DFT results

| Formula | Case | Theory | Remark | N 1s initial-state CLS (binding-energy scale, perfect-crystal reference) of one atom at a distance of 1.1 Å from the defect centre [eV] | N 1s initial-state CLS (binding-energy scale, perfect-crystal reference) of one atom at a distance of 2.0 Å from the defect centre [eV] | Si 2p initial-state CLS (binding-energy scale, perfect-crystal reference) of one atom at a distance of 2.3 Å from the defect centre [eV] | N 1s initial-state CLS (binding-energy scale, perfect-crystal reference) of one atom at a distance of 2.4 Å from the defect centre [eV] | Si 2p initial-state CLS (binding-energy scale, perfect-crystal reference) of one atom at a distance of 2.5 Å from the defect centre [eV] | Si 2p initial-state CLS (binding-energy scale, perfect-crystal reference) of one atom at a distance of 2.7 Å from the defect centre [eV] |
|---|---|---|---|---|---|---|---|---|---|
| beta-Si3N4 | defect pair of an O interstitial defect and Ge replacing Si (O_i–Ge_Si), charge state 0 | DFT-r2SCAN | such values missed their lab check | 2.60 | 0.14 | 0.38 | 0.31 | 0.25 | 0.03 |